beta-AgGaO₂ by r²SCAN (remark: By 300 K the gap moves by over half of itself, which is too much for a theory of second order) => phonon-induced slope of Eg(T) at 300 K without thermal expansion -0.90 meV/K, explicit (electron-phonon) part of the zero-point shift of Eg -335 meV, vibrational correction to the static bandgap at 300 K without lattice expansion -518 meV
orthorhombic ordered Mg₀.₅Zn₀.₅O in Pmc2₁, no. 26 by r²SCAN => temperature coefficient of the band gap at 300 K -0.54 meV/K, zero-point renormalization of the band gap -399 meV, band-gap renormalisation ΔEg at T = 300 K -487 meV, temperature-induced bandgap shift from 0 K to 300 K -88 meV, average high-frequency dielectric constant ε∞ 3.40